Within r2SCAN+rVV10, the reaction Sn-O + H2 → Sn-H + H-O of one molecule with one Sn-O bond in amorphous SnO2 (at one 1.93 Å bond picked for a low transition state and for a low product, with the attacked Sn bonded to 5 O, and the leaving O to 2 Sn at an angle of 128° to the bond, with the molecule beside it, before it reacts) (remark: a learned potential made the glass) is found to have a Sn–O distance for the scissile bond (attacked to departing atom) of 1.93 Å, a Sn–H attack distance (target atom to the attacking atom of the molecule) of 2.17 Å, an interatomic distance between the reacting molecule's attacking H and the migrating H of 0.76 Å and a distance between the leaving O and the transferred H of 2.38 Å.